DFT results

According to RPBE ΔSCF on r²SCAN+rVV10 geometries, a surface Ru atom (bonded to 9 Ru, and to O and C of the adsorbate; level with the adsorbate-free surface's top heavy atom) beside reacted tricarbonyl(2,3-dimethylbutadiene)ruthenium (split into C8H10O2Ru (on Ru) and CO (on Ru)) on clean (0001) surface of ruthenium (coverage 0.99 × 10¹⁴ cm⁻²) (remark: its lab check passed, but had no case like this; other products may be lower) has a core-level Ru 3d5/2 binding energy (from the Fermi level, calibrated to one measured line) of 279.87 eV and a core-level Ru 3d5/2 binding-energy shift (relative to the substrate's own line) of -0.13 eV.
At the PBEsol ΔSCF on r²SCAN+rVV10 geometries level, a surface Ru atom (bonded to 6 Al and 4 Ru, and to 2 Cl and Mo of the adsorbate; 0.4 Å above the adsorbate-free surface's top heavy atom) beside intact adsorbed MoOCl4 on bare RuAl(110) (coverage 1.00 per nm²) (remark: its lab check passed, but had no case like this; its calibration, in a metal, may not carry over; at best metastable, as a reacted form is lower) shows a core-level Ru 3d5/2 binding energy (from the Fermi level, calibrated to one measured line) of 279.20 eV.